Computed values

Within DFT (LDA), a (101)-oriented CoNiSi4 surface [P4/mmm] (nonmagnetic calculation) is found to have an electron work function of 5.0 eV.

a (013)-oriented Sc2Ge surface [Pnma] was studied in r2SCAN+rVV10, where its electron work function equals 3.6 eV.

Within r2SCAN+rVV10, a (10-14)-oriented CeThN2 surface [R-3m] is found to have an electron work function of 2.3 eV.

Within DFT (r2SCAN), a (10-1)-oriented Sc3TeS surface [P21/m] is found to have an electron work function of 3.3 eV.

Within DFT (r2SCAN), a (130)-oriented Nb3SiC surface [Cmcm] is found to have an electron work function of 4.3 eV.

a (100)-oriented TiNb2C surface [Cmmm] was studied in r2SCAN+rVV10, where its electron work function equals 4.4 eV.

Within DFT (r2SCAN), a (001)-oriented La3PtSn surface [Pnma] is found to have an electron work function of 2.4 eV.

a (221)-oriented Hf2TiSi2 surface [P4/mbm] was studied in DFT (r2SCAN), where its electron work function equals 4.0 eV.

a (131)-oriented TbNi4Si surface [Cmmm] (nonmagnetic calculation) was studied in DFT (r2SCAN), where its electron work function equals 4.2 eV.

The (310) surface of Ta4NbC4 [I4/m] was studied in DFT (r2SCAN), where its electron work function equals 3.7 eV.

a (31-2)-oriented Y4Se3S2 surface [C2/m] was studied in DFT-PBEsol, where its electron work function equals 3.1 eV.

a (10-13)-oriented Fe3Al2Si surface [P-3m1] was studied in DFT (r2SCAN), where its electron work function equals 4.5 eV.

Within DFT (r2SCAN), a (001)-oriented NbAu surface [Cmme] is found to have an electron work function of 4.3 eV.

a (201)-oriented LaIr2Ge2 surface [P4/nmm] was studied in r2SCAN+rVV10, where its electron work function equals 3.7 eV.

Within DFT (r2SCAN), a (012)-oriented HfRhGe surface [Pnma] is found to have an electron work function of 4.0 eV.

The (021) surface of La2Pd4Al3 [Cmce] was studied in DFT-PBEsol, where its electron work function equals 3.2 eV.

Within RPBE, a (111)-oriented CoNi3Si8 surface [Pm-3m] (nonmagnetic calculation) is found to have an electron work function of 4.6 eV.

Within DFT (r2SCAN), a (211)-oriented Ti2Be2Ga surface [P4/mbm] is found to have an electron work function of 4.4 eV.

Within DFT-PBEsol, a (221)-oriented AuCu3-type YPd3 surface is found to have an electron work function of 4.0 eV.

a (001)-oriented Co14Al surface [P42/mnm] was studied in DFT (r2SCAN), where its electron work function equals 4.4 eV.

Within DFT (r2SCAN), a (101)-oriented Sr3Pt2Cu surface [Pnma] is found to have an electron work function of 2.6 eV.

The (100) surface of HfTi5C4 [C2/m] was studied in DFT (r2SCAN), where its electron work function equals 3.5 eV.

a (3-2-12)-oriented La3Pd4 surface [R-3] was studied in DFT-PBEsol, where its electron work function equals 3.1 eV.

a (110)-oriented Nd2MnN3 surface [Immm] was studied in DFT (r2SCAN), where its electron work function equals 3.4 eV.